First-principles data

compound; theory; remark; result
Si59C41 glass (density 2.500 g/cm³); r2SCAN+rVV10; a learned potential made the glass; "constant-volume specific heat (harmonic approximation, 100 K) 0.202 J/(g K); constant-volume specific heat (harmonic approximation, 150 K) 0.380 J/(g K); constant-volume specific heat (harmonic approximation, 200 K) 0.536 J/(g K); constant-volume specific heat (harmonic approximation, 250 K) 0.662 J/(g K); constant-volume specific heat (harmonic approximation, 300 K) 0.760 J/(g K); constant-volume specific heat (harmonic approximation, 400 K) 0.894 J/(g K)"
amorphous Al45Si28Sr27 oxide; r2SCAN+rVV10; a learned potential made the glass; "constant-volume specific heat (harmonic approximation, 500 K) 0.770 J/(g K); constant-volume specific heat (harmonic approximation, 600 K) 0.809 J/(g K)"
Ge40As13S31Te16 glass; r2SCAN+rVV10; a learned potential made the glass; "constant-volume specific heat (harmonic approximation, 500 K) 0.351 J/(g K); constant-volume specific heat (harmonic approximation, 600 K) 0.354 J/(g K)"
Fe76B16Y8 glass; r2SCAN meta-GGA; a learned potential made the glass; "constant-volume specific heat (harmonic approximation, 500 K) 0.462 J/(g K); constant-volume specific heat (harmonic approximation, 600 K) 0.469 J/(g K)"
amorphous As29Sb10In9Se52; r2SCAN+rVV10; a learned potential made the glass; "constant-volume specific heat (harmonic approximation, 100 K) 0.212 J/(g K); constant-volume specific heat (harmonic approximation, 150 K) 0.249 J/(g K); constant-volume specific heat (harmonic approximation, 200 K) 0.266 J/(g K); constant-volume specific heat (harmonic approximation, 250 K) 0.275 J/(g K); constant-volume specific heat (harmonic approximation, 300 K) 0.280 J/(g K); constant-volume specific heat (harmonic approximation, 400 K) 0.285 J/(g K)"
66.7HfO2-33.3Sc2O3 glass (mol%); r2SCAN+rVV10; a learned potential made the glass; "constant-volume specific heat (harmonic approximation, 500 K) 0.439 J/(g K); constant-volume specific heat (harmonic approximation, 600 K) 0.454 J/(g K)"
Ga26Ge12Se62 glass; r2SCAN+rVV10; a learned potential made the glass; "constant-volume specific heat (harmonic approximation, 100 K) 0.220 J/(g K); constant-volume specific heat (harmonic approximation, 150 K) 0.267 J/(g K); constant-volume specific heat (harmonic approximation, 200 K) 0.291 J/(g K); constant-volume specific heat (harmonic approximation, 250 K) 0.303 J/(g K); constant-volume specific heat (harmonic approximation, 300 K) 0.311 J/(g K); constant-volume specific heat (harmonic approximation, 400 K) 0.318 J/(g K)"
55Ta2O5-45HfO2 glass (mol%); r2SCAN+rVV10; a learned potential made the glass; "constant-volume specific heat (harmonic approximation, 100 K) 0.123 J/(g K); constant-volume specific heat (harmonic approximation, 150 K) 0.181 J/(g K); constant-volume specific heat (harmonic approximation, 200 K) 0.225 J/(g K); constant-volume specific heat (harmonic approximation, 250 K) 0.259 J/(g K); constant-volume specific heat (harmonic approximation, 300 K) 0.285 J/(g K); constant-volume specific heat (harmonic approximation, 400 K) 0.318 J/(g K)"
55.1SnO2·26.1In2O3·18.8Ga2O3 glass; r2SCAN+rVV10; a learned potential made the glass; "constant-volume specific heat (harmonic approximation, 500 K) 0.457 J/(g K); constant-volume specific heat (harmonic approximation, 600 K) 0.472 J/(g K)"
Zr0.85Ba0.15O1.345N0.336 glass; r2SCAN+rVV10; a learned potential made the glass; "constant-volume specific heat (harmonic approximation, 100 K) 0.173 J/(g K); constant-volume specific heat (harmonic approximation, 150 K) 0.263 J/(g K); constant-volume specific heat (harmonic approximation, 200 K) 0.331 J/(g K); constant-volume specific heat (harmonic approximation, 250 K) 0.381 J/(g K); constant-volume specific heat (harmonic approximation, 300 K) 0.416 J/(g K); constant-volume specific heat (harmonic approximation, 400 K) 0.460 J/(g K)"
amorphous Zr36Hf35Al29 oxide; r2SCAN+rVV10; a learned potential made the glass; "constant-volume specific heat (harmonic approximation, 100 K) 0.145 J/(g K); constant-volume specific heat (harmonic approximation, 150 K) 0.229 J/(g K); constant-volume specific heat (harmonic approximation, 200 K) 0.298 J/(g K); constant-volume specific heat (harmonic approximation, 250 K) 0.351 J/(g K); constant-volume specific heat (harmonic approximation, 300 K) 0.391 J/(g K); constant-volume specific heat (harmonic approximation, 400 K) 0.442 J/(g K)"
W64Ni36 glass; r2SCAN meta-GGA; "a learned potential made the glass; some cells are partly ordered"; "constant-volume specific heat (harmonic approximation, 100 K) 0.118 J/(g K); constant-volume specific heat (harmonic approximation, 150 K) 0.146 J/(g K); constant-volume specific heat (harmonic approximation, 200 K) 0.159 J/(g K); constant-volume specific heat (harmonic approximation, 250 K) 0.166 J/(g K); constant-volume specific heat (harmonic approximation, 300 K) 0.170 J/(g K); constant-volume specific heat (harmonic approximation, 400 K) 0.174 J/(g K)"
amorphous Si76Sr14Al5B5 oxide; r2SCAN+rVV10; a learned potential made the glass; "constant-volume specific heat (harmonic approximation, 100 K) 0.261 J/(g K); constant-volume specific heat (harmonic approximation, 150 K) 0.392 J/(g K); constant-volume specific heat (harmonic approximation, 200 K) 0.501 J/(g K); constant-volume specific heat (harmonic approximation, 250 K) 0.592 J/(g K); constant-volume specific heat (harmonic approximation, 300 K) 0.668 J/(g K); constant-volume specific heat (harmonic approximation, 400 K) 0.785 J/(g K)"
amorphous Mo41B40W19; r2SCAN meta-GGA; a learned potential made the glass; "constant-volume specific heat (harmonic approximation, 500 K) 0.288 J/(g K); constant-volume specific heat (harmonic approximation, 600 K) 0.296 J/(g K)"
Fe74B18Co5Nb2Cu1 glass; r2SCAN meta-GGA; "a learned potential made the glass; some cells are partly ordered"; "constant-volume specific heat (harmonic approximation, 100 K) 0.230 J/(g K); constant-volume specific heat (harmonic approximation, 150 K) 0.326 J/(g K); constant-volume specific heat (harmonic approximation, 200 K) 0.384 J/(g K); constant-volume specific heat (harmonic approximation, 250 K) 0.420 J/(g K); constant-volume specific heat (harmonic approximation, 300 K) 0.443 J/(g K); constant-volume specific heat (harmonic approximation, 400 K) 0.470 J/(g K)"
57Ta2O5-43Al2O3 glass (mol%); r2SCAN+rVV10; a learned potential made the glass; "constant-volume specific heat (harmonic approximation, 100 K) 0.141 J/(g K); constant-volume specific heat (harmonic approximation, 150 K) 0.217 J/(g K); constant-volume specific heat (harmonic approximation, 200 K) 0.279 J/(g K); constant-volume specific heat (harmonic approximation, 250 K) 0.327 J/(g K); constant-volume specific heat (harmonic approximation, 300 K) 0.365 J/(g K); constant-volume specific heat (harmonic approximation, 400 K) 0.416 J/(g K)"
Ni50Mo10B40 glass; r2SCAN meta-GGA; a learned potential made the glass; "constant-volume specific heat (harmonic approximation, 100 K) 0.205 J/(g K); constant-volume specific heat (harmonic approximation, 150 K) 0.304 J/(g K); constant-volume specific heat (harmonic approximation, 200 K) 0.375 J/(g K); constant-volume specific heat (harmonic approximation, 250 K) 0.424 J/(g K); constant-volume specific heat (harmonic approximation, 300 K) 0.459 J/(g K); constant-volume specific heat (harmonic approximation, 400 K) 0.502 J/(g K)"
amorphous Ta51Si19Al15Ti15 oxide; r2SCAN+rVV10; a learned potential made the glass; "constant-volume specific heat (harmonic approximation, 100 K) 0.154 J/(g K); constant-volume specific heat (harmonic approximation, 150 K) 0.233 J/(g K); constant-volume specific heat (harmonic approximation, 200 K) 0.296 J/(g K); constant-volume specific heat (harmonic approximation, 250 K) 0.345 J/(g K); constant-volume specific heat (harmonic approximation, 300 K) 0.384 J/(g K); constant-volume specific heat (harmonic approximation, 400 K) 0.438 J/(g K)"
Si10B75N15 glass (density 2.356 g/cm³); r2SCAN+rVV10; a learned potential made the glass; "constant-volume specific heat (harmonic approximation, 500 K) 1.45 J/(g K); constant-volume specific heat (harmonic approximation, 600 K) 1.56 J/(g K)"
amorphous Si46Mg22Al17Zr15 oxide; r2SCAN+rVV10; a learned potential made the glass; "constant-volume specific heat (harmonic approximation, 500 K) 0.871 J/(g K); constant-volume specific heat (harmonic approximation, 600 K) 0.918 J/(g K)"
44.2TiO2-6.1Nb2O5-4.4Bi2O3-45.3TeO2 glass (mol%); r2SCAN+rVV10; a learned potential made the glass; "constant-volume specific heat (harmonic approximation, 500 K) 0.515 J/(g K); constant-volume specific heat (harmonic approximation, 600 K) 0.532 J/(g K)"
amorphous As36Ga28Se36; r2SCAN+rVV10; a learned potential made the glass; "constant-volume specific heat (harmonic approximation, 100 K) 0.222 J/(g K); constant-volume specific heat (harmonic approximation, 150 K) 0.271 J/(g K); constant-volume specific heat (harmonic approximation, 200 K) 0.295 J/(g K); constant-volume specific heat (harmonic approximation, 250 K) 0.308 J/(g K); constant-volume specific heat (harmonic approximation, 300 K) 0.315 J/(g K); constant-volume specific heat (harmonic approximation, 400 K) 0.323 J/(g K)"
Fe82P13Zr5 glass; r2SCAN meta-GGA; a learned potential made the glass; "constant-volume specific heat (harmonic approximation, 500 K) 0.445 J/(g K); constant-volume specific heat (harmonic approximation, 600 K) 0.449 J/(g K)"
amorphous Sn43Ga36In21 oxide; r2SCAN+rVV10; a learned potential made the glass; "constant-volume specific heat (harmonic approximation, 500 K) 0.473 J/(g K); constant-volume specific heat (harmonic approximation, 600 K) 0.489 J/(g K)"
49.5ZrO2-25.8HfO2-17.2TiO2-7.5Lu2O3 glass (mol%); r2SCAN+rVV10; a learned potential made the glass; "constant-volume specific heat (harmonic approximation, 500 K) 0.443 J/(g K); constant-volume specific heat (harmonic approximation, 600 K) 0.458 J/(g K)"
Ge47Te36Se17 glass; r2SCAN+rVV10; a learned potential made the glass; "constant-volume specific heat (harmonic approximation, 100 K) 0.202 J/(g K); constant-volume specific heat (harmonic approximation, 150 K) 0.233 J/(g K); constant-volume specific heat (harmonic approximation, 200 K) 0.246 J/(g K); constant-volume specific heat (harmonic approximation, 250 K) 0.253 J/(g K); constant-volume specific heat (harmonic approximation, 300 K) 0.257 J/(g K); constant-volume specific heat (harmonic approximation, 400 K) 0.261 J/(g K)"
21.2Ga2O3-40SnO2-38.8ZnO glass (mol%); r2SCAN+rVV10; a learned potential made the glass; "constant-volume specific heat (harmonic approximation, 100 K) 0.191 J/(g K); constant-volume specific heat (harmonic approximation, 150 K) 0.280 J/(g K); constant-volume specific heat (harmonic approximation, 200 K) 0.349 J/(g K); constant-volume specific heat (harmonic approximation, 250 K) 0.401 J/(g K); constant-volume specific heat (harmonic approximation, 300 K) 0.439 J/(g K); constant-volume specific heat (harmonic approximation, 400 K) 0.488 J/(g K)"
75SiO2-15La2O3-10Al2O3 glass (mol%); r2SCAN+rVV10; a learned potential made the glass; "constant-volume specific heat (harmonic approximation, 100 K) 0.220 J/(g K); constant-volume specific heat (harmonic approximation, 150 K) 0.328 J/(g K); constant-volume specific heat (harmonic approximation, 200 K) 0.416 J/(g K); constant-volume specific heat (harmonic approximation, 250 K) 0.488 J/(g K); constant-volume specific heat (harmonic approximation, 300 K) 0.546 J/(g K); constant-volume specific heat (harmonic approximation, 400 K) 0.632 J/(g K)"
79SnO2·21SiO2 glass; r2SCAN+rVV10; a learned potential made the glass; "constant-volume specific heat (harmonic approximation, 500 K) 0.493 J/(g K); constant-volume specific heat (harmonic approximation, 600 K) 0.513 J/(g K)"
amorphous Zr36La26Nb23Y15 oxide; r2SCAN+rVV10; a learned potential made the glass; "constant-volume specific heat (harmonic approximation, 100 K) 0.180 J/(g K); constant-volume specific heat (harmonic approximation, 150 K) 0.270 J/(g K); constant-volume specific heat (harmonic approximation, 200 K) 0.338 J/(g K); constant-volume specific heat (harmonic approximation, 250 K) 0.386 J/(g K); constant-volume specific heat (harmonic approximation, 300 K) 0.421 J/(g K); constant-volume specific heat (harmonic approximation, 400 K) 0.464 J/(g K)"
Si68H32 glass (density 1.842 g/cm³); r2SCAN+rVV10; "a learned potential made the glass; the alloy has partly unmixed"; "constant-volume specific heat (harmonic approximation, 100 K) 0.327 J/(g K); constant-volume specific heat (harmonic approximation, 150 K) 0.508 J/(g K); constant-volume specific heat (harmonic approximation, 200 K) 0.658 J/(g K); constant-volume specific heat (harmonic approximation, 250 K) 0.771 J/(g K); constant-volume specific heat (harmonic approximation, 300 K) 0.854 J/(g K); constant-volume specific heat (harmonic approximation, 400 K) 0.963 J/(g K)"
Si0.67B0.19Al0.14O0.565N0.847 glass; r2SCAN+rVV10; a learned potential made the glass; "constant-volume specific heat (harmonic approximation, 500 K) 1.01 J/(g K); constant-volume specific heat (harmonic approximation, 600 K) 1.08 J/(g K)"